DFT results

We ran B2GP-PLYP-D3(BJ)//ωB97X-D3(BJ) on gaseous AlMeBr (name: bromo(methyl)aluminium) (remark: not checked against measurements) and found that its first vertical ionization energy is 7.71 eV, its E(neutral) − E(anion) with both at the neutral equilibrium geometry is 1.13 eV, its electron affinity (adiabatic) is 1.56 eV and its first VDE of the corresponding monoanion is 1.93 eV.
When gaseous Sr(allyl)2 (name: bis(allyl)strontium) is calculated with r2SCAN-D4//ωB97X-D3(BJ) (remark: not checked against measurements), the first vertical ionization energy is 6.59 eV, the adiabatic IE is 6.34 eV, the electron affinity (adiabatic) is 0.49 eV and the first VDE of the corresponding monoanion is 0.68 eV.